Calculated properties

Task: estimate the HSE06 result for the (10-10) surface of Sc2SiTe (space group R-3m) (5.7 Å thin film).
Answer: density of states within about 0.2 eV of the Fermi level 0.609 states/eV per atom

Q: What does SCAN+rVV10 give for the (100) surface of Ni3Ge (space group I4/mmm) (7.2 Å film)?
A: The density of states within about 0.2 eV of the Fermi level is 1.136 states/eV per atom.

Q: What does PBEsol give for the (001) surface of Pd3AuZn (space group C2/c) (9.0 Å thin film)?
A: The density of states within about 0.2 eV of the Fermi level is 0.576 states/eV per atom.

Task: estimate the PBEsol result for the (100) surface of Y4Al2O (space group I4/mmm) (11.4 Å thin film).
Answer: density of states within about 0.2 eV of the Fermi level 0.828 states/eV per atom

Task: estimate the SCAN+rVV10 result for the (110) surface of CoNiCuAl (space group F-43m) (7.9 Å film).
Answer: density of states within about 0.2 eV of the Fermi level 0.465 states/eV per atom, spin polarisation near the Fermi level -8.98 % and largest spin moment on one atom 1.631 μB

Task: estimate the HSEsol result for Fe2Co2Ni (space group I4mm).
Answer: density of states within about 0.2 eV of the Fermi level 0.401 states/eV per atom, spin polarisation near the Fermi level -51.69 % and largest spin moment on one atom 3.058 μB

Task: estimate the r2SCAN+SOC result for the (11-20) surface of Hf4InC2As (space group P-6m2) (6.7 Å thin film).
Answer: density of states within about 0.2 eV of the Fermi level 0.533 states/eV per atom

Q: What does r2SCAN give for ZrPd2Sb (space group P63/mmc)?
A: The density of states within about 0.2 eV of the Fermi level is 0.573 states/eV per atom.

Task: estimate the r2SCAN result for the (11-20) surface of Ti4GaC2Se (space group P-6m2) (4.7 Å thin film).
Answer: density of states within about 0.2 eV of the Fermi level 0.674 states/eV per atom

Q: What does r2SCAN give for a slab cut parallel to the (001) plane of PtPd3Ag2 (ca. 8 Å thick, in the ordered crystal's own setting, outermost Ag sites occupied by Au)?
A: The density of states within about 0.2 eV of the Fermi level is 1.136 states/eV per atom.

Task: estimate the r2SCAN result for the (110) surface of RhZnSb (space group F-43m) (8.6 Å thin film).
Answer: density of states within about 0.2 eV of the Fermi level 0.567 states/eV per atom

Task: estimate the PBEsol result for the (100) surface of HfRuPdGa (space group I-4m2) (8.4 Å thin film).
Answer: density of states within about 0.2 eV of the Fermi level 0.544 states/eV per atom

Task: estimate the BEEF-vdW result for a slab cut parallel to the (100) plane of ScPd7Ge2 (ca. 8 Å thick, in the ordered crystal's own setting, outermost Pd sites occupied by Pt).
Answer: density of states within about 0.2 eV of the Fermi level 0.377 states/eV per atom

Q: What does LDA give for the (100) surface of BaCoAuP (space group P4/nmm) (5.7 Å thin film)?
A: The density of states within about 0.2 eV of the Fermi level is 0.600 states/eV per atom and the largest spin moment on one atom is 0.000 μB.

Task: estimate the r2SCAN result for a (100) film of MoFePtNi (about 7 Å thick, with Ru for the outermost Fe) (remark: doubtful).
Answer: density of states within about 0.2 eV of the Fermi level 0.930 states/eV per atom, spin polarisation near the Fermi level -17.18 % and largest spin moment on one atom 2.780 μB

Q: What does r2SCAN give for the (100) surface of TaFeSi (space group Pnma) (9.2 Å thin film)?
A: The density of states within about 0.2 eV of the Fermi level is 0.666 states/eV per atom, the spin polarisation near the Fermi level is 11.24 % and the largest spin moment on one atom is 2.571 μB.

Q: What does HSE06 give for the (100) surface of NpNi2Ge2 (space group I4/mmm) (4.0 Å film) (remark: not the ground state)?
A: The density of states within about 0.2 eV of the Fermi level is 0.474 states/eV per atom, the spin polarisation near the Fermi level is 5.27 % and the largest spin moment on one atom is 3.652 μB.

Task: estimate the HSE06 result for the (110) surface of Hf3RuPd2 (space group P4/mmm) (4.5 Å film).
Answer: density of states within about 0.2 eV of the Fermi level 0.614 states/eV per atom

Task: estimate the PBEsol result for the (101) surface of CaMnSb2 (space group P4/nmm) (7.9 Å thin film) (remark: not the ground state).
Answer: density of states within about 0.2 eV of the Fermi level 0.570 states/eV per atom, spin polarisation near the Fermi level 14.88 % and largest spin moment on one atom 2.449 μB

Task: estimate the LDA result for Sc4RhPd3 (space group P4/mmm).
Answer: density of states within about 0.2 eV of the Fermi level 0.616 states/eV per atom

Q: What does BEEF-vdW give for the (100) surface of Ag4ZnIn2 (space group C2/m) (11.6 Å thin film) (remark: doubtful)?
A: The density of states within about 0.2 eV of the Fermi level is 0.425 states/eV per atom.

Q: What does PBEsol+SOC give for the (110) surface of Zr (space group Fm-3m) (14.2 Å film)?
A: The density of states within about 0.2 eV of the Fermi level is 1.512 states/eV per atom.

Q: What does PBEsol give for the (10-11) surface of Ca4Pt3 (space group R-3m) (4.1 Å thin film)?
A: The density of states within about 0.2 eV of the Fermi level is 0.244 states/eV per atom.

Q: What does LDA give for the (001) surface of V3CrMn (space group Cmcm) (6.1 Å thin film)?
A: The density of states within about 0.2 eV of the Fermi level is 1.213 states/eV per atom.

Task: estimate the PBEsol result for the (10-10) surface of TaMo5 (space group P-3m1) (7.7 Å film).
Answer: density of states within about 0.2 eV of the Fermi level 0.878 states/eV per atom

Task: estimate the r2SCAN result for NiCu5 (space group P-3m1).
Answer: density of states within about 0.2 eV of the Fermi level 0.402 states/eV per atom, spin polarisation near the Fermi level -18.42 % and largest spin moment on one atom 0.414 μB

Q: What does r2SCAN+rVV10 give for the (11-20) surface of TiVInC (space group P6_3mc) (6.1 Å thin film)?
A: The density of states within about 0.2 eV of the Fermi level is 0.589 states/eV per atom.

Task: estimate the r2SCAN result for the (110) surface of InSn (space group I4_1/amd) (3.4 Å thin film) (remark: doubtful).
Answer: density of states within about 0.2 eV of the Fermi level 0.624 states/eV per atom

Q: What does r2SCAN give for the (100) surface of SrRuSb2 (space group P4/nmm) (8.7 Å thin film)?
A: The density of states within about 0.2 eV of the Fermi level is 0.861 states/eV per atom.

Q: What does HSE06 give for the (101) surface of Rh5Ni4 (space group I4/mmm) (9.9 Å thin film)?
A: The density of states within about 0.2 eV of the Fermi level is 0.367 states/eV per atom, the spin polarisation near the Fermi level is -30.35 % and the largest spin moment on one atom is 1.267 μB.

Q: What does r2SCAN+D3(BJ) give for a 2D sheet of Ti2Sn3SSe9 (space group Cm) (1 monolayer)?
A: The density of states within about 0.2 eV of the Fermi level is 0.195 states/eV per atom.

Q: What does HSE06 give for the (110) surface of YScAgCu (space group F-43m) (7.2 Å thin film)?
A: The density of states within about 0.2 eV of the Fermi level is 0.705 states/eV per atom.